First-principles data

Calculations on the (11-20) surface of B3P2As (P3m1) (8.1 Å film) with HSE06 (remark: doubtful: it includes the strain energy of another functional's geometry) yield a surface energy of 1.91 J/m². Calculations on bromine at the oxygen position (next to 1 Sn) in K2NiF4-type Ba2SnO4 (sublattice concentration 1/20) with TM (remark: doubtful: it includes the strain energy of another functional's geometry) yield a substitution energy of 3.41 eV. Calculations on the (010) surface plane of Ga2SSeTe (Cm, no. 8) (slab thickness = 3.9 Å) with PBEsol yield an electron affinity of 3.57 eV. Calculations on Hf7Ti5N16 (Pm, no. 6) with r2SCAN yield a volume of 11.2 Å³ per atom. With r2SCAN, we obtain for a neutral yttrium-on-ruthenium antisite defect (site 2 of 2) in Y5Ru2Au (Fmmm, no. 69) (32-atom supercell, referenced to the pure elements) a defect formation energy of 2.72 eV. Calculations on the (11-20) surface plane of HfZrC (P3m1, no. 156) (slab thickness = 4.9 Å) with r2SCAN+SOC yield a density of states within about 0.2 eV of the Fermi level of 0.933 states/eV per atom. Calculations on LiNbO2 (P63/mmc, no. 194) with PBEsol+DMFT yield a largest lasting moment of a d shell in the paramagnet of 0.033 μB and a largest instantaneous moment of a d shell of 1.511 μB. Calculations on SrSbO3 (R3) with HSE06 yield a hole mass (harmonic mean over directions) of 4.673 m_e. Calculations on a neutral gallium-on-antimony antisite defect in Ba6GaSb2 (P31m, no. 157) (27-atom supercell, referenced to the pure elements) with r2SCAN yield a defect formation energy of 1.91 eV. Calculations on a neutral palladium self-interstitial in SrPd3Au2 (P6/mmm, no. 191) (36-atom host supercell) with HSE06 yield a density of states within about 0.4 eV of the Fermi level of 0.332 states/eV per atom. With HISS, we obtain for the (10-10) surface plane of Y3IrPd2Al3 (P-62m, no. 189) (slab thickness = 18.1 Å) a work function of 2.98 eV. With vdW-DF3-opt1, we obtain for HgGeF6 (R-3, no. 148) a calculated widest gap near the Fermi level of 2.675 eV and a calculated gap between filled and empty levels of 2.675 eV.